Calculated properties

IrRuLaAsP in Imm2; MS0 (remark: doubtful: it includes the strain energy of another functional's geometry); ΔE relative to the C2221 configuration -4.783 meV per atom